First-principles data

LDA gives the zirconium titanium nickel silicide ZrTi2NiSi4 in Pm a N(E) within ~0.4 eV of EF of 0.604 states/eV per atom.

PET-OMat-S (machine-learned potential) gives LaPdSiGe in Amm2 a bulk modulus B0 of 93 GPa.

RS-DDH predicts that FrMnF3 in Pm-3m has a computed largest spacing between adjacent energy levels near the Fermi level of 7.365 eV, a computed gap between the highest occupied and lowest unoccupied levels of 7.365 eV and a highest spin moment of any atom of 4.533 μB.

PBEsol gives the yttrium indium nitride Y6In2N in Fm-3m a bulk modulus B0 of 66 GPa.

r2SCAN predicts that Ge7Si9 in Cm has a cell length a of 12.98 Å, a cell parameter along the b axis of 3.917 Å and a lattice parameter c of 13.55 Å.

optB86b-vdW predicts that Cu substituting for Ir in CaIr2Al9 in P6/mmm (25% Cu) has a N(E) within ~0.4 eV of EF of 0.263 states/eV per atom.

r2SCAN predicts that a substitutional Hf impurity at the Ca site in triclinic CaGe2O5 (1/4 substitution) (remark: doubtful: two programs disagree under PBEsol) has an energy of substitution of 1.68 eV.

r2SCAN predicts that a (10-10)-oriented MAX-phase Ti2GaC surface (13.2 Å thick film) has an average nearest-neighbour interatomic distance of 2.249 Å, a separation of the film's two opposite outermost atomic planes of 11.96 Å and a shortest nearest-neighbor distance of 2.028 Å.

r2SCAN predicts that a neutral C vacancy (site 3 of 5) in tantalum niobium carbide TaNbC2 in P-1 (calculated in a cell of 32 atoms) has a N(E) within ~0.4 eV of EF of 0.347 states/eV per atom.

PBEsol predicts that a substitutional Ta impurity at the Ti site (next to 4 Ru and 4 Ti) in intermetallic Ti3Ru in Fm-3m (1/24 substitution) (remark: doubtful: the cells may be in different spin or electronic states, so their differences needn't come from the stated change) has an energy of substitution of 0.00 eV.

PET-OMat-S+D3(BJ) (machine-learned potential) predicts that a (11-20)-oriented surface of magnesium cadmium mercury telluride MgCdHg2Te4 in R3m (11.5 Å thick film) has a surface energy per unit area of 0.34 J/m^2.

r2SCAN gives Ni4CuAg in P-1 a N(E) within ~0.4 eV of EF of 1.095 states/eV per atom, a DOS spin polarization near EF of -70.13 % and a highest spin moment of any atom of 0.628 μB.

SG4 gives a (0001)-oriented surface of scandium nickel silicide Sc2Ni6Si in P-3m1 (10.6 Å thick film) (remark: doubtful: it includes the strain energy of another functional's geometry) a surface energy per unit area of 1.85 J/m^2.

MS-B86bl predicts that a neutral Ni antisite on the As site in calcium nickel arsenide Ca6NiAs2 in P-62m (calculated in a cell of 27 atoms) has a N(E) within ~0.4 eV of EF of 0.501 states/eV per atom.

r2SCAN predicts that a neutral Fe vacancy in intermetallic FeNi5 in Amm2 (in the iron-rich limit, using a cell of 36 atoms) has a defect formation energy of 1.74 eV.

optPBE-vdW predicts that a (101)-oriented intermetallic MoFe4 surface in I4/m (7.9 Å thick film) (remark: doubtful) has a computed band-gap energy of 0.00 eV.